DFT results

crystal  case  theory  remark  energy of segregation from the center of the slab (negative if exothermic) [eV per N]
a free-standing (-111) film of 6 cation layers cut from monoclinic (P21/c) Hf0.5Zr0.5O2  Hf and Zr in alternate planes, bare, doped with 2 N for O and 1 O vacancy per 44 Å² cell, dopants in the outermost cation layer  PBEsol on r2SCAN+rVV10 geometries  the same calculation in r2SCAN+rVV10 missed its lab check  -0.473
substrate-free HfO₂ film with a thickness of 6 cation layers, cut parallel to the (100) plane of the polar Pca21 crystal  polar axis c, 1×2 cell, bare, doped with 2 N for O and 1 O vacancy per 51 Å² cell, dopants in the second cation layer  PBEsol on r2SCAN+rVV10 geometries  the same calculation in r2SCAN+rVV10 missed its lab check; the doped film is only metastable with the dopants in the middle  -0.270
substrate-free ZrO₂ film with a thickness of 6 cation layers, cut parallel to the (001) plane of the polar Pca21 crystal  polar axis c, 1×2 cell, with 2 × (OH⁻ added on the positive face and H⁺ added on the negative face), doped with 2 N for O and 1 O vacancy per 53 Å² cell, dopants in the outermost cation layer at the polarization's positive face  PBEsol on r2SCAN+rVV10 geometries  the same calculation in r2SCAN+rVV10 missed its lab check; includes a lasting rearrangement of the host; the doped film is only metastable with the dopants in the middle  -0.960